Simulation summary

When a selenium dopant on a sulfur site (Se_S) (site 1 of 4) in WMo2SnS8 (P-6m2, #187) (1 of 24 replaced) is calculated with r2SCAN+D3(BJ)-ATM, the substitution energy is 0.5 eV.

When Al substituting for Ga in GaPSe3Te (P1) (1 in 6) is calculated with GGA-PBEsol, the substitution energy is -0.5 eV.

We ran r²SCAN on a bismuth dopant on a selenium site (Bi_Se) in Ba2Ag2SeTeF2 (P4mm, #99) (1 of 4 replaced) and found that its substitution energy is 2.4 eV.

We ran PET-MAD-S 1.6 (machine-learned potential) on an aluminum dopant on a zinc site (Al_Zn) (site 1 of 2) in MgTiRh4Zn2 (P4/mmm, #123) (1 of 8 replaced) and found that its substitution energy is -1.7 eV.

When an antimony dopant on a titanium site (Sb_Ti) (15-fold site) in hexagonal pentatitanium trisilicide (1 of 20 replaced) is calculated with TM (remark: doubtful: it includes the strain energy of another functional's geometry), the substitution energy is 2.4 eV.

We ran GGA-PBEsol on a germanium dopant on a cobalt site (Ge_Co) in A15 V3Co (1 of 8 replaced) and found that its substitution energy is -0.4 eV.

We ran MACE-MPA-0 (machine-learned potential) on Si substituting for Ge in Ni5CuGe2 (Pbam) (1 in 8) and found that its substitution energy is -0.6 eV.

We ran HSE06+D3(BJ) on a phosphorus dopant on a sulfur site (P_S) (next to 2 Ta and 1 W) in Ta3WS6Te2 (P1, #1) (1 of 24 replaced) (remark: doubtful: the cells may differ in a second way, such as a distortion that only some of them made, so their differences needn't come from the stated change) and found that its substitution energy is 2.1 eV.